- gas-phase abstraction Ru(CH2CHCHCH2)(PhEt) + OH → Ru(cyclo[C(CHCH3)CHCHCHCHCH])(CH2CHCHCH2) + H2O, PhEt: ethylbenzene: ωB97X-D3(BJ) q_Ru (Hirshfeld, product 1) 0.33 e, d(O–H) of the new bond in the second product 0.96 Å, Mayer's bond order for the new oxygen-hydrogen bond in the second-listed product 1.00, net charge on O in the second product from Hirshfeld population analysis -0.33 e
- gas-phase abstraction Ru(EtCp)(dmpd) + OH → Ru(CH3C(CH2)CHC(CH2)CH2)(EtCp) + H2O, dmpd: 2,4-dimethylpentadienyl: ωB97X-D3(BJ) q_Ru (Hirshfeld, product 1) 0.41 e, d(O–H) of the new bond in the second product 0.96 Å, Mayer's bond order for the new oxygen-hydrogen bond in the second-listed product 1.00, net charge on O in the second product from Hirshfeld population analysis -0.33 e
- gas-phase abstraction from RuCl₂(CO)₃ by SiH₃ to form RuCl(CO)₃ and SiH₃Cl: ωB97X-D3(BJ) q_Ru (Hirshfeld, product 1) 0.29 e, d(Si–Cl) of the new bond in the second product 2.05 Å, Mayer's bond order for the new silicon-chlorine bond in the second-listed product 1.13, net charge on Si in the second product from Hirshfeld population analysis 0.34 e
- gas-phase abstraction Ru(cymene)(chd) + H → Ru(cyclo[C(CH(CH2)(CH3))CHCHC(CH3)CHCH])(chd) + H2, chd: 1,3-cyclohexadiene, cymene: p-cymene: ωB97X-D3(BJ) q_Ru (Hirshfeld, product 1) 0.32 e, length of the new H-H bond in the second product 0.76 Å, MBO of the newly formed H–H bond in the second product 1.00
- gas-phase abstraction from RuOF₄ by SiCl₃ to form RuOF₃ and SiCl₃F: ωB97X-D3(BJ) q_Ru (Hirshfeld, product 1) 0.94 e, d(Si–F) of the new bond in the second product 1.58 Å, Mayer's bond order for the new silicon-fluorine bond in the second-listed product 1.18, net charge on Si in the second product from Hirshfeld population analysis 0.42 e
- the gas-phase abstraction Ru(C6H6)(chd) + H → Ru(cyclo[CH2CHCHCHCHCH])(C6H6) + H2, chd: 1,3-cyclohexadiene: ωB97X-D3(BJ) q_Ru (Hirshfeld, product 1) 0.29 e, length of the new H-H bond in the second product 0.76 Å, MBO of the newly formed H–H bond in the second product 1.00
- gas-phase abstraction Ru(EtCp)(dmpd) + H → Ru(cyclo[C(CHCH3)CHCHCHCH])(dmpd) + H2, dmpd: 2,4-dimethylpentadienyl: ωB97X-D3(BJ) q_Ru (Hirshfeld, product 1) 0.34 e, length of the new H-H bond in the second product 0.76 Å, MBO of the newly formed H–H bond in the second product 1.00
- gas-phase abstraction Ru(cymene)(tmm) + OH → Ru(cyclo[C(CH(CH2)(CH3))CHCHC(CH3)CHCH])(tmm) + H2O, cymene: p-cymene, tmm: trimethylenemethane: ωB97X-D3(BJ) q_Ru (Hirshfeld, product 1) 0.34 e, d(O–H) of the new bond in the second product 0.96 Å, Mayer's bond order for the new oxygen-hydrogen bond in the second-listed product 1.00, net charge on O in the second product from Hirshfeld population analysis -0.33 e